{"formula": "ordered LaZn1.5Cd0.5", "sg": "P-6m2, No. 187", "xc": "rSCAN", "remark": "doubtful: it includes the strain energy of another functional's geometry", "formation energy referenced to the P6/mmm phases of LaCd2 and LaZn2 [meV atom⁻¹]": 21.87}